Simulation summary

- Na$_2$LiNp$_3$Se$_6$ [C2/m, No. 12]: r2SCAN+rVV10 other spins edge below the valence band top 1.71 eV, other spins edge above the conduction band bottom 0.60 eV
- Li3Ni4FeO8 [P-1]: r2SCAN+U calculated band gap 0.20 eV
- Pd$_6$SnAs [P4/mmm, No. 123]: r²SCAN absorption of a small sphere in water (400 to 700 nm) 12 μm²/μm³, absorption of a small sphere in water (700 to 1350 nm) 3.2 μm²/μm³
- NbWB$_3$ [Cmcm, No. 63]: r²SCAN states at the Fermi level 0.31 per eV per atom
- Ca$_4$PdAg$_2$ [R$\bar{3}$m, No. 166]: r²SCAN absorption of a small sphere in water (400 to 700 nm) 48 μm²/μm³, absorption of a small sphere in water (700 to 1350 nm) 5.1 μm²/μm³
- CaNi$_5$Zn$_7$ [Imm2, No. 44]: r²SCAN states at the Fermi level per eV per atom of its element (Ca 3d) 0.32, states at the Fermi level per eV per atom of its element (Ni 3d) 0.47, states at the Fermi level per eV per atom of its element (Zn 3d) 0.009
- C$_8$H$_{20}$Cl$_4$N$_2$Pb [P2$_1$/c, No. 14]: r2SCAN+rVV10 electron mass (along b) 0.40 m_e, electron mass (along c) 0.44 m_e
- Y2CrCoSi2C [Cm]: r²SCAN magnetisation 0.12 T, spin polarisation at Fermi level 27 %
- Ni$_2$Se$_3$O$_8$ [C2/c, No. 15]: r2SCAN+U elastic constant (C46) -4.6 GPa
- SrFe$_3$Ge$_2$ [P6$_3$/mmc, No. 194]: r²SCAN elastic constant (C11) 164 GPa, elastic constant (C12) 73.6 GPa, elastic constant (C13) 31.4 GPa, elastic constant (C33) 137 GPa, elastic constant (C44) 48.1 GPa
- Mg$_2$Pd$_3$Ag$_3$ [Pmmm, No. 47]: r²SCAN states at the Fermi level per eV per atom of its element (Pd 4d) 0.11, states at the Fermi level per eV per atom of its element (Ag 4d) 0.021
- Cs(O$_2$)$_4$ [C2/m, No. 12]: r²SCAN electrons per atom (filled shells, Cs 5p) 6.0, band centre from the Fermi level (filled shells, Cs 5p) -8.57 eV, electrons per atom (filled shells, O 2p) 3.9, band centre from the Fermi level (filled shells, O 2p) -6.39 eV